Simulation summary

binding of the HO2⁻ anion to [Mn(HO2)(H2O)5]²⁺ yielding [Mn(HO2)2(H2O)4]⁺ + H2O in water, ligand, in any protonation state: peroxide; PBE0-D3(BJ)/SMD//B3LYP-D4 with no outer waters (remark: the same calculation in ωB97M-V/SMD missed its lab check; the method's mean absolute error on like measurements is 8.8 log units; spin-contaminated); log10 K_assoc at T = 25 °C 18.9
aqueous-phase ligand substitution [Cu(H2O)6]²⁺ + C3H6NO2⁻ → [Cu(C3H6NO2)(H2O)4]⁺ + 2 H2O, ligand, in any protonation state: L-alaninate; ωB97M-V/SMD//B3LYP-D4 with no outer waters (remark: this method missed its lab check; the method's mean absolute error on like measurements is 8.1 log units); log10 K_assoc at T = 25 °C 18.9; standard Gibbs free energy change for the reaction at 25 °C -107.7 kJ mol⁻¹